Computed values

PBEsol+DMFT gives hexagonal Fe1 Ge1 Mn1 in P6$_3$/mmc, #194 (external pressure of 3 GPa) a largest lasting moment of a d shell in the paramagnet of 2.559 μB and a largest instantaneous moment of a d shell of 2.954 μB.
r2SCAN+SOC predicts that rhombohedral Ba1 Hf1 P2 in R-3m, #166 has a volume of 25 Å³ per atom.